According to LDA, Sn₆SiGeO₁₆ [Pmmm, #47] has an average distance d_avg from Si to the 6 nearest atoms of 1.841 Å. According to PBE, Co₂PdPtSi₃Ge [Pm, #6] has an average distance d_avg from Si to the 6 nearest atoms of 2.441 Å and an average distance d_avg from Ge to the 6 nearest atoms of 2.453 Å. At the PBE level, Sn₄Si₃GeO₁₆ [Imm2, #44] shows an average distance d_avg from Si to the 6 nearest atoms of 1.853 Å.